hexagonal Ru(10-11) covered by monoclinic TaTe2(20-1), fit 3
functional: r2SCAN+rVV10
separation work: 1.95 J/m2
shortest interatomic distance across the interface: 2.60 angstrom
work function difference (film minus the substrate): -0.0617 eV

P42/nmc ZrO2(001) on P21/c TaON(100)
functional: r2SCAN+rVV10 with HSE06 band edges
barrier height for holes going from the film to the substrate: -1.76 eV
barrier height for electrons going from the substrate to the film: 0.858 eV

ZnTe/GaSb on ZnTe(110)
functional: HSE06+SOC
remark: this method failed a lab check: barrier for electrons
barrier height for electrons going from the first layer to the second layer: -0.564 eV
observed: the interface of GaSb with ZnTe: conduction band offset 1.25 eV (ZnTe's edge is the higher, (110) face, crystalline ZnTe on GaSb(110), photoemission)

cubic LaRu2(100) covered by orthorhombic Ir3Si4(100)
functional: r2SCAN+rVV10
separation work: 3.93 J/m2
shortest interatomic distance across the interface: 2.28 angstrom
work function difference (film minus the substrate): 0.862 eV

tetragonal ZrO2(101) covered by cubic C(110), fit 2
functional: r2SCAN+rVV10
shortest interatomic distance across the interface: 1.42 angstrom

Tl(0001) on top of quartz-type GeO2(0001)
functional: r2SCAN+rVV10
vertical distance across the interface: 3.12 angstrom

orthorhombic AuSn4(110) deposited on rhombohedral KPrTe2(10-14)
functional: r2SCAN+rVV10 with HSE06 band edges
remark: this method failed a lab check: a barrier's change between two metals on one substrate; 4f levels left out
n-SBH: 0.544 eV
p-SBH: 1.06 eV

Sr/SiGe(110) interface
functional: r2SCAN
interfacial energy: -0.829 J/m2